Calculated properties

formula; symmetry; system; method; result
CdZn2O3; Cc; -; r2SCAN; energy of formation -1.46 eV per atom
Ni4PdSn; P-1; -; BEEF-vdW; density of states within about 0.4 eV of the Fermi level 1.417 states/eV per atom
Ag2CuSn; P4/mmm; Mn_Cu, 1 in every 8 substituted; PBEsol; "density of states within about 0.4 eV of the Fermi level 0.314 states/eV per atom; spin polarisation near the Fermi level -6.64 %; net spin moment of the cell 4.043 μB; largest spin moment on one atom 3.656 μB"
CoNi2 (001) surface; Immm; 3.7 Å thick film; PBEsol+DMFT; "largest lasting moment of a d shell in the paramagnet 1.282 μB; largest instantaneous moment of a d shell 1.737 μB; mass enhancement of the quasiparticles 3.631"
MgCd3STe3; P3m1; (11-20) surface, 11.1 Å film; LDA; calculated band gap 1.43 eV
YAgCuIn; F-43m; -; LDA; density of states within about 0.4 eV of the Fermi level 0.374 states/eV per atom
Sc3Zn2Ga; P4/mmm; neutral H_i, 24-site supercell, all Δμ = 0 relative to the elemental phases; PBEsol; defect formation energy -0.35 eV
CaZnGe; P63/mmc; -; r2SCAN; density of states within about 0.4 eV of the Fermi level 0.233 states/eV per atom